{"compound": "beta-lithium beryllium silicate", "method": "r²SCAN", "incompressibility [GPa]": 116}